| Formula | Symmetry | Case | Theory | Result |
|---|---|---|---|---|
| WS2 | - | two-dimensional (2D) nanosheet | GGA-PBE | lowest optical phonon at the zone centre (negative if imaginary) 283.7 cm⁻¹ |
| TiTaO4 | Cmc2_1 | - | SevenNet-0 (machine-learned potential) | volume 13.0 Å³/atom |